Calculated properties

According to scalar-relativistic PBE0, a pair of neutral C and Sn atoms in vacuum (b = 0 trajectory on the lowest electronic state found, as a function of relative translational energy) (remark: not checked against measurements) has a closest-approach distance at 1 eV of 1.539 Å, a closest-approach distance at 3 eV of 1.464 Å, a closest-approach distance at 10 eV of 1.309 Å, a closest-approach distance at 30 eV of 1.104 Å, a closest-approach distance at 100 eV of 0.848 Å and a closest-approach distance at 300 eV of 0.634 Å.